a-InGaZnO₄, Ga atom (neighbours O at 1.81, 1.83 and 1.83 Å; nearest metal Zn at 2.54 Å; 2.81 Å from the defect) with the most spin in its sphere at an O vacancy holding one H (charge 0; as H on metal; the missing O was bonded to 1 Ga and 2 Zn; nearest metals Zn at 1.9 Å, Ga at 1.9 Å, Zn at 2.2 Å, Ga at 2.8 Å and Zn at 2.9 Å); DFT (r2SCAN) (remark: not checked against measurements; a learned potential made the glass; the structure isn't a minimum in HSE06; this method's Ga and In couplings were 30 to 70% too small in two measured radicals; the isotropic part lacks core polarization; this form is never the stable one in HSE06); ⁶⁹Ga isotropic HFC constant 865 MHz; ⁶⁹Ga principal HFCC (smallest in magnitude) 798 MHz; principal value of A(⁶⁹Ga) with the second-largest magnitude 800 MHz; ⁶⁹Ga hyperfine principal value (largest in magnitude) 998 MHz
a-Ga₂O₃, Ga atom (neighbours O at 1.82, 1.89 and 1.92 Å; nearest metal Ga at 3.10 Å; 1.92 Å from the defect) with the most spin in its sphere at an O vacancy (charge +1; the missing O was bonded to 3 Ga; nearest metals Ga at 1.9 Å, Ga at 2.0 Å, Ga at 2.2 Å, Ga at 3.1 Å and Ga at 3.3 Å); LAK on r²SCAN geometries (remark: not checked against measurements; a learned potential made the glass; the isotropic part lacks core polarization; this form is never the stable one in HSE06); ⁶⁹Ga isotropic HFC constant 2749 MHz; ⁶⁹Ga principal HFCC (smallest in magnitude) 2674 MHz; principal value of A(⁶⁹Ga) with the second-largest magnitude 2675 MHz; ⁶⁹Ga hyperfine principal value (largest in magnitude) 2899 MHz